Simulation summary

Crystal & Space group & System & Method & Remark & Result \\
\hline
FeIr3 & Pm-3m & - & PBEsol+SOC & - & N(E) within ~0.4 eV of E$_{F}$ 1.094 states/eV per atom; maximum local spin moment 2.226 Bohr magnetons; maximum absolute local orbital moment 0.102 Bohr magnetons \\
Bi$_{2}$Cd$_{6}$Ti$_{15}$As & Fmmm & - & r2SCAN & - & N(E) within ~0.4 eV of E$_{F}$ 0.925 states/eV per atom \\
ZnPt$_{5}$Fe$_{2}$ & I4/mmm & spin-restricted & mBEEF & - & N(E) within ~0.4 eV of E$_{F}$ 1.032 states/eV per atom; energy relative to the ferromagnetically initialized state 1201 meV per Fe atom \\
GdScCu4 & Pmna & - & HSE06 & - & N(E) within ~0.4 eV of E$_{F}$ 0.533 states/eV per atom; spin polarization around the Fermi energy 2.01 %; maximum local spin moment 7.184 Bohr magnetons \\
NiTiSrAs$_{2}$ & I$\bar{4}$m2 & - & PBEsol & - & N(E) within ~0.4 eV of E$_{F}$ 0.407 states/eV per atom \\
MnTaSe$_{5}$ & P2$_{1}$/m & +0.75% uniaxial deformation along [010] & HSE06 & not the ground state & N(E) within ~0.4 eV of E$_{F}$ 0.174 states/eV per atom; spin polarization around the Fermi energy 66.83 %; maximum local spin moment 4.078 Bohr magnetons \\
Zn$_{6}$AuCuIr$_{4}$ & C2/m & C2/m configuration & PBEsol & doubtful & N(E) within ~0.4 eV of E$_{F}$ 0.259 states/eV per atom \\
Sn$_{3}$InAu$_{3}$ & R$\bar{3}$ & - & r2SCAN & - & N(E) within ~0.4 eV of E$_{F}$ 0.402 states/eV per atom \\